Relaxed structures from a DFT study of the reaction Ti(CH3)2Cp2* → Ti(cyclo[CCHCHCHCH])(CH3)2(Cp)* + H* on Si-terminated C54-TiSi2(111) precovered with 5.5 I per nm²

They can include metastable forms and reference structures, such as a clean host or a free molecule. Learned potentials proposed many of the starting structures, and made any amorphous part.

A slab (I10Si64Ti32), relaxed in rev-vdW-DF2 with the first 40 atoms held:
106
Lattice="13.9682 0 0 -5.9337 13.0041 0 0 0 27.5" pbc="T T F"
Si 10.981 0.555 6
Si 1.509 2.181 6
Si 6.006 3.806 6
Si 10.502 5.432 6
Si 1.03 7.057 6
Si 5.526 8.683 6
Si -3.946 10.308 6
Si 0.551 11.934 6
Si 8.08 1.548 6.934
Si -1.392 3.174 6.934
Si 3.104 4.799 6.934
Si 7.601 6.425 6.934
Si -1.871 8.05 6.934
Si 2.625 9.676 6.934
Si 7.122 11.301 6.934
Si -2.35 12.927 6.934
Ti 13.449 0.798 7.256
Ti 3.977 2.423 7.256
Ti 8.473 4.049 7.256
Ti -0.999 5.674 7.256
Ti 3.498 7.3 7.256
Ti 7.994 8.925 7.256
Ti -1.478 10.551 7.256
Ti 3.019 12.176 7.256
Ti 6.051 0.165 8.19
Ti 10.548 1.791 8.19
Ti 1.076 3.416 8.19
Ti 5.572 5.042 8.19
Ti 10.068 6.667 8.19
Ti 0.597 8.293 8.19
Ti 5.093 9.918 8.19
Ti -4.379 11.544 8.19
Si 1.948 1.04 8.512
Si 6.445 2.666 8.512
Si 10.941 4.291 8.512
Si 1.469 5.917 8.512
Si 5.965 7.542 8.512
Si -3.506 9.168 8.512
Si 0.99 10.793 8.512
Si 5.486 12.419 8.512
Si 8.492 0.451 9.433
Si 12.994 2.079 9.446
Si 3.522 3.72 9.421
Si 8.014 5.345 9.448
Si 7.508 10.207 9.425
Si -1.97 11.844 9.45
Si -1.441 6.957 9.466
Si 3.013 8.607 9.467
Si 4.321 1.302 9.731
Si 8.829 2.914 9.729
Si -0.638 4.55 9.749
Si 3.855 6.219 9.7
Si 8.32 7.816 9.727
Si -1.131 9.444 9.713
Si 3.4 11.066 9.73
Si 7.875 12.67 9.718
Si 10.909 0.69 10.542
Si 1.43 2.265 10.515
Si 6.016 3.902 10.512
Si 10.446 5.55 10.504
Si -4.083 10.425 10.485
Si 0.484 12.005 10.501
Si 0.969 7.152 10.662
Si 5.517 8.741 10.735
Ti 5.842 11.328 10.995
Ti 6.801 1.467 11.108
Ti 11.289 3.169 11.105
Ti 1.853 4.752 11.093
Ti -3.208 8.043 11.073
Ti -3.642 12.874 11.129
Ti 6.344 6.342 11.166
Ti 1.375 9.657 11.254
Ti 13.371 0.936 11.862
Ti 3.36 7.339 11.946
Ti 2.982 12.283 11.948
Ti 3.899 2.439 11.981
Ti 8.418 4.095 11.979
Si 4.249 4.913 12.048
Ti -1.094 5.768 11.987
Ti 7.939 9.028 11.994
Ti -1.545 10.614 11.968
Si -0.775 8.238 12.065
Si 9.238 1.761 12.17
Si -0.31 3.438 12.222
Si 3.934 9.924 12.163
Si 4.71 0.121 12.3
Si 8.739 6.638 12.282
Si 8.156 11.609 12.302
Si 6.099 3.427 12.842
Si -3.892 10.296 12.828
Si 11.156 0.349 12.906
Si 1.558 2.099 12.878
Si 10.553 5.124 12.859
Si 0.64 11.779 12.864
Si 1.103 5.972 13.274
Si 5.93 9.794 13.376
I 5.155 6.575 14.02
I 1.769 8.469 14.051
I 8.546 7.899 14.708
I 4.151 1.341 14.774
I -1.922 10.105 14.85
I 7.788 3.711 14.875
I -2.035 5.575 14.948
I 2.281 12.171 14.892
I 1.731 4.89 15.489
I 6.078 11.087 15.572
